Computed values

Task: estimate the RPBE result for an O vacancy near the interface of SiO2 on the polar faces of 4H-SiC (3.1 Å into the amorphous SiO2 from interface 1, the Si face, (0001), of 4H-SiC against SiO2, total charge 0, reaction: Si-Si + NH3 → Si-NH2 + H-Si) (remark: one path at one site in one model; the bonds that change differ from those named; an end point may not be fully relaxed; the products have a lower arrangement; not checked against measurements).
Answer: energy of the final state with respect to the neutral site plus free NH3 0.66 eV

Q: What does RPBE give for an O vacancy near the interface of GeO2 on Ge(001) (0.6 Å into the amorphous GeO2 from interface 1, total charge 0, reaction: among the atoms of Ge-Ge + NH3, a step that breaks N-H and forms Ge-H) (remark: one path at one site in one model; an end point may not be fully relaxed; not checked against measurements)?
A: The energy of the final state with respect to the neutral site plus free NH3 is 0.45 eV.